Computed values

Formula, Space group, Case, Method, Remark, Result
La3SeO3, R-3, "N substituting for O, 16.7% N", TASK, -, calculated energy of the lowest unoccupied state relative to the highest occupied state 1.801 eV
hexagonal WSi2, P6222, "La incorporated on the W sublattice (La_W), 1 out of 9", HSE, -, calculated energy of the lowest unoccupied state relative to the highest occupied state 0.000 eV
TlSbF6(100) slab, C2/m, film thickness 15.3 Å, LDA, -, calculated band-gap energy 4.02 eV
Ti5V3C4, Cm, "neutral C vacancy defect (Va_C) (site 1 of 4), supercell size: 36 atoms", HSE12s, -, density of states within about 0.4 eV of the Fermi energy 0.545 states/eV per atom
RhFeNi2O6, R3, -, r²SCAN-L, "doubtful: the moment doesn't fit the electron count, so bands are partly filled on this k-mesh", highest spin magnetic moment among all atomic sites 2.400 Bohr magnetons
MnNiSe2(10-10) slab, P-3m1, film thickness 12.6 Å, LDA, doubtful, electron work function 5.35 eV
NbW2S4Te2, Cm, "nanosheet, 2-layer slab", HSE, -, density of states within about 0.2 eV of the Fermi energy 0.263 states/eV per atom
Sr2MgAg, Fm-3m, "Cd substituting for Mg, 1 in 8", TM, doubtful: it includes the strain energy of another functional's geometry, ΔE_sub -0.50 eV
In4Al3P7, R3m, "neutral O in an interstitial position (O_i), supercell size: 42 atoms", GGA-PBEsol, -, calculated largest eigenvalue gap in the neighborhood of the Fermi level 0.896 eV; calculated energy of the lowest unoccupied state relative to the highest occupied state 0.896 eV
Cu2ZrS3, C2/m, "(001) surface, 12.8 Å film", WC, doubtful: it includes the strain energy of another functional's geometry, γ_surf 0.51 J m⁻²
rock-salt ZrN(001) slab, -, film thickness 6.8 Å, r²SCAN, -, γ_surf 1.55 J m⁻²
D022 Pd3In, -, "Ti incorporated on the Pd sublattice (Ti_Pd) (site 2 of 2), 1 out of 24", GGA-PBEsol, -, density of states within about 0.4 eV of the Fermi energy 0.496 states/eV per atom